InGaZnO4 in a low-density amorphous state at 4.75 g/cm³, In atom (bonded to 4 O; 3.43 Å from the defect) at interstitial H (charge -1; as H on metal; nearest metals Ga at 1.7 Å, Zn at 1.8 Å, Ga at 3.1 Å, In at 3.4 Å and In at 3.5 Å)
functional: DFT (r2SCAN)
remark: such values missed their lab check, which had only other elements; a learned potential made the glass; usually not the lowest form at this charge
¹¹⁵In C_Q: 266 MHz
EFG tensor asymmetry: 0.62